Computed values

r2SCAN shifted to the HSE06 gap gives monoclinic potassium iridium oxide (K₂IrO₄) [C2/m] a theoretical absorption edge offset above Eg of 0.17 eV, a direct absorption edge (α = 10 μm⁻¹) of 1.67 eV, a direct-transition absorption coefficient α(589 nm) of 1.6 per μm and a maximum theoretical PV efficiency for a 0.5-micrometer-thick absorber (direct absorption only) of 23.0 %.
r²SCAN gives MnNi4Cu3 [P2/c] a formation enthalpy of -0.01 eV atom⁻¹.
r2SCAN+rVV10 gives trigonal thallium calcium bismuth chloride (TlCaBiCl₆) [P3̄1c] a zz component of the Tl electric-field-gradient tensor in its principal axis system of 0.89 ×10²¹ V/m², a thallium electric field gradient (EFG) asymmetry parameter of 0.00, a zz component of the Ca electric-field-gradient tensor in its principal axis system of 0.33 ×10²¹ V/m², a calcium electric field gradient (EFG) asymmetry parameter of 0.00, a magnitude of CQ(Ca) of 0.323 MHz and a maximum calcium nuclear quadrupole resonance (NQR) frequency of 0.069 MHz.
r²SCAN predicts that triclinic sodium manganese titanium sulfide (NaMnTiS₃) [P1̄] has a Nv at room temperature of 3.6e+20 cm⁻³, a spacing between the uppermost valence band and the next one of like spin of 0.10 eV and a splitting between the highest spin-up and highest spin-down valence states of 0.08 eV.
r2SCAN+rVV10 predicts that triclinic C₁₅H₁₈N₂O [P1̄] has a shortest H–N bond length of 1.03 Å, a shortest C–H bond length of 1.08 Å, a shortest C–N bond length of 1.33 Å, a shortest C–O bond length of 1.36 Å and a distance between nearest carbon atoms of 1.38 Å.
r2SCAN+rVV10 gives Cu2CdTe3O8Cl2 [P2/c] a DOS effective mass m*_DOS (holes) of 4.7 m₀, a Nv at room temperature of 2.6e+20 cm⁻³ and a spacing between the uppermost valence band and the next one of like spin of 0.10 eV.
r2SCAN+rVV10 gives monoclinic lead cadmium bromide (Pb₅CdBr₁₂) [C2/m] a formation enthalpy of -1.01 eV atom⁻¹.
r²SCAN predicts that tetragonal intermetallic LaY₃Ag₄ [P4/mmm] has an optical reflectivity R at 450 nm of 37 %, an optical reflectivity R at 550 nm of 42 %, an optical reflectivity R at 633 nm of 52 % and an optical reflectivity R at 650 nm of 54 %.
r²SCAN predicts that orthorhombic barium aluminum germanide (Ba₂AlGe₃) [Pmm2] has an occupation n_4p per Ge atom of 3.3 and a Ge 4p-band center vs. EF (occupied states) of -2.94 eV.
r2SCAN+rVV10 predicts that rhombohedral cesium europium tin selenide (Cs₄EuSn₃Se₉) [R3] has a formation enthalpy of -1.16 eV atom⁻¹.
r²SCAN predicts that MoFe3Pt4 [Pmma] has an absolute local spin moment on Mo including SOC of 0.68 μ_B, an absolute local spin moment on Pt including SOC of 0.23 μ_B and a total spin magnetic moment with spin-orbit coupling of 9.48 μB per formula unit.
r²SCAN predicts that hexagonal magnesium platinum gallium silicide (Mg₃PtGa₃Si₂) [P6̄2m] has a DOS at the Fermi level of 0.17 per eV per atom.
r²SCAN predicts that rhombohedral barium rhodium iridium oxide (Ba₂Rh₃IrO₁₂) [R3m] has a total DOS at the Fermi energy calculated with SOC of 0.40 per eV per atom.
r²SCAN predicts that tetragonal intermetallic LaCrAl₅ [P4/mmm] has a mean net atomic charge of La from Bader analysis of 1.00 e, a mean net atomic charge of Cr from Bader analysis of -0.75 e and a mean net atomic charge of Al from Bader analysis of -0.05 e.
r2SCAN shifted to the HSE06 gap gives orthorhombic O1 Sr1 Te1 Zn1 [P2₁2₁2₁] a static index of refraction (electronic only) of 2.34, an electronic contribution to the dielectric constant of 5.47, an index of refraction n for 589 nm light of 2.48, a Δn (long-wavelength limit) of 0.150, a 589 nm birefringence of 0.191 and an Abbe's number of 12.
r2SCAN shifted to the HSE06 gap gives monoclinic dilead trioxide (Pb₂O₃) [P2₁/c] a static index of refraction (electronic only) of 2.46, an electronic contribution to the dielectric constant of 6.04, an index of refraction n for 589 nm light of 2.73, a Δn (long-wavelength limit) of 0.056, a 589 nm birefringence of 0.070 and a direct absorption edge (α = 1 μm⁻¹) of 2.22 eV.
r2SCAN+rVV10 predicts that monoclinic iron gold telluride (FeAuTe₄) [C2/m] has a free-carrier plasma frequency of 4.90 eV, a root mean square (RMS) electron velocity on the Fermi surface of 7.17 ×10⁵ m/s, a ρλ of 16.1 ×10⁻¹⁶ Ω m², a ħω_p,min of 3.15 eV, a max. plasma freq. of 5.87 eV and a resistivity × MFP along the best axis of 11.9 ×10⁻¹⁶ Ω m².
r2SCAN+rVV10 predicts that orthorhombic lanthanum bismuth telluride (La₃BiTe₆) [Cmc2₁] has a zz component of the Bi electric-field-gradient tensor in its principal axis system of 3.60 ×10²¹ V/m², a bismuth electric field gradient (EFG) asymmetry parameter of 0.89, a magnitude of CQ(Bi) of 36.7 MHz and a maximum bismuth nuclear quadrupole resonance (NQR) frequency of 5.71 MHz.
r²SCAN gives SrMgCu2Zn [Imm2] a ratio of absorption cross-section to particle volume for a small sphere suspended in water at wavelengths of 400 to 700 nm of 29 μm²/μm³ and a ratio of absorption cross-section to particle volume for a small sphere suspended in water at wavelengths of 700 to 1350 nm of 3.3 μm²/μm³.
r2SCAN+rVV10 gives orthorhombic C₁₂H₈CdN₁₀S₂ [Aea2] an occupation n_1s per H atom of 0.6, an occupied H 1s band center relative to the valence band maximum of -6.49 eV, an occupation n_3p per S atom of 4.3 and an occupied S 3p band center relative to the valence band maximum of -1.50 eV.
r²SCAN gives tetragonal Hf1 S1 Si1 [P4/nmm] an interband ε2 averaged over 800–2500 nm of 12.
r2SCAN+U predicts that orthopyroxene-type cobalt(II) metasilicate has an electron effective mass along the a axis of 13 m₀.
r2SCAN+U predicts that orthorhombic copper manganite (CuMn₂O₄) [Imma] has a slope of ln(magnetic moment) vs. ln(volume) of 0.62 and an inverse volume compressibility of 164 GPa. In the lab, CuMn2O4 (Fd-3m) shows a bulk modulus of 198 GPa.
r²SCAN gives trigonal tantalum gallium carbide (Ta₁₀Ga₆C) [P3̄1m] a CIELAB lightness of 78, an a* coordinate in CIELAB color space of -2, a CIELAB b* of 4 and a chroma in the CIE L*a*b* colour space of 4.